Formula & Symmetry & Functional & Result \\
\hline
La2Cu2Ga & Immm & phonons alone in PBEsol, at 300 K & electron mean free path λ (300 K) 1.2 nm \\
Zr2CO & C2/c & phonons alone in r2SCAN, at 300 K & electron mean free path λ (300 K) 6.0 nm \\
TaSb2 & C2/m & phonons alone in PBEsol, at 300 K & electron mean free path λ (300 K) 21.1 nm \\
HfTa2N & P4/nmm & the Boltzmann equation for a metal (on r2SCAN's electron-phonon coupling, with PBEsol's spin-orbit correction) & electron mean free path λ (300 K) 3.5 nm; resistivity due to electron-phonon scattering at 300 K 38.15 uOhm cm; r2SCAN resistivity of a square wire of width 8 nm at 300 K, including any spin-orbit correction 44.7 uOhm cm; Drude momentum relaxation time of electrons at 300 K in r2SCAN, with any spin-orbit coupling correction included 6.6 fs; resistivity anisotropy ρ_max/ρ_min (r2SCAN, with any spin-orbit correction) 1.79; phonon-limited resistivity at 300 K along the most conductive direction (r2SCAN, with any spin-orbit correction) 32.53 uOhm cm \\
Sc2SnP & R-3m & phonons alone in PBEsol, at 300 K & electron mean free path λ (300 K) 7.0 nm \\
Sc5AsSe5 & C2/m & phonons alone in PBEsol, at 300 K & electron mean free path λ (300 K) 8.8 nm \\
Pd5InAs & P4/mmm & phonons alone in PBEsol, at 300 K & electron mean free path λ (300 K) 31.8 nm \\
MgZr3 & Pm-3n & phonons alone in r2SCAN, at 300 K & electron mean free path λ (300 K) 2.7 nm; resistivity due to electron-phonon scattering at 300 K 80.22 uOhm cm \\
YThN2 & P4/mmm & phonons alone in PBEsol, at 300 K & electron mean free path λ (300 K) 11.6 nm \\
Ta5B6 & Cmmm & the Boltzmann equation for a metal (on r2SCAN's electron-phonon coupling, with PBEsol's spin-orbit correction) & electron mean free path λ (300 K) 10.5 nm; resistivity due to electron-phonon scattering at 300 K 13.79 uOhm cm; r2SCAN resistivity of a square wire of width 8 nm at 300 K, including any spin-orbit correction 25.9 uOhm cm; Drude momentum relaxation time of electrons at 300 K in r2SCAN, with any spin-orbit coupling correction included 14.3 fs; resistivity anisotropy ρ_max/ρ_min (r2SCAN, with any spin-orbit correction) 1.22; phonon-limited resistivity at 300 K along the most conductive direction (r2SCAN, with any spin-orbit correction) 12.64 uOhm cm \\
CaZrAs2 & R-3m & phonons alone in PBEsol, at 300 K & electron mean free path λ (300 K) 14.1 nm \\
Ti3Nb2Mo & P21/m & phonons alone in PBEsol, at 300 K & electron mean free path λ (300 K) 1.9 nm \\
Ni3InN & Pm-3m & phonons alone in r2SCAN, at 300 K & electron mean free path λ (300 K) 10.8 nm; resistivity due to electron-phonon scattering at 300 K 25.55 uOhm cm \\
Sc3SnB & Pm-3m & phonons alone in PBEsol, at 300 K & electron mean free path λ (300 K) 9.8 nm \\
V8Rh & R-3 & phonons alone in PBEsol, at 300 K & electron mean free path λ (300 K) 4.0 nm \\
La3HgO & Imma & the Boltzmann equation for a metal (on r2SCAN's electron-phonon coupling, with PBEsol's spin-orbit correction) & electron mean free path λ (300 K) 4.2 nm; resistivity due to electron-phonon scattering at 300 K 68.51 uOhm cm; r2SCAN resistivity of a square wire of width 8 nm at 300 K, including any spin-orbit correction 92.1 uOhm cm; Drude momentum relaxation time of electrons at 300 K in r2SCAN, with any spin-orbit coupling correction included 9.8 fs; resistivity anisotropy ρ_max/ρ_min (r2SCAN, with any spin-orbit correction) 1.12; phonon-limited resistivity at 300 K along the most conductive direction (r2SCAN, with any spin-orbit correction) 65.27 uOhm cm \\